HSE06 run on cotunnite-type europium dichloride finished: calculated smallest valence-to-conduction band separation at the same k-point = 3.40 eV
HSE06 run on triclinic C8H9NO2S [P-1] finished: calculated smallest valence-to-conduction band separation at the same k-point = 4.23 eV, calculated band-gap energy (incl. SOC) = 4.20 eV
r²SCAN+rVV10 run on monoclinic Tl3ThCl7 [Cm] finished: calculated smallest valence-to-conduction band separation at the same k-point = 4.21 eV, calculated band-gap energy (incl. SOC) = 3.83 eV
r²SCAN+rVV10 run on MgPo [F-43m] finished: calculated smallest valence-to-conduction band separation at the same k-point = 1.74 eV, calculated band-gap energy (incl. SOC) = 1.02 eV
HSE06 run on monoclinic C12H8Br2N2O2Ru [Pc] finished: calculated smallest valence-to-conduction band separation at the same k-point = 3.19 eV, calculated band-gap energy (incl. SOC) = 3.03 eV
HSE06 run on rhombohedral PaHSeBr [R3m] finished: calculated smallest valence-to-conduction band separation at the same k-point = 2.23 eV
HSE06 run on monoclinic TlCuCrCl6 [C2] finished: calculated smallest valence-to-conduction band separation at the same k-point = 2.30 eV, calculated band-gap energy (incl. SOC) = 2.26 eV
HSE06 run on monoclinic KCu2IBrCl [P21/m] finished: calculated smallest valence-to-conduction band separation at the same k-point = 3.41 eV, calculated band-gap energy (incl. SOC) = 3.32 eV, calculated smallest direct gap including spin–orbit coupling (SOC) = 3.32 eV
HSE06 run on Fr2AgCl5 [I4mm] finished: calculated smallest valence-to-conduction band separation at the same k-point = 1.27 eV, calculated band-gap energy (incl. SOC) = 1.01 eV, calculated smallest direct gap including spin–orbit coupling (SOC) = 1.24 eV
HSE06 run on monoclinic K3LaPu2S6 [C2/m] finished: calculated smallest valence-to-conduction band separation at the same k-point = 2.51 eV
r²SCAN+rVV10 run on K3SiSe3 [C2/m] finished: calculated smallest valence-to-conduction band separation at the same k-point = 3.25 eV
HSE06 run on rhombohedral Y3RuO6 [R-3] finished: calculated smallest valence-to-conduction band separation at the same k-point = 2.20 eV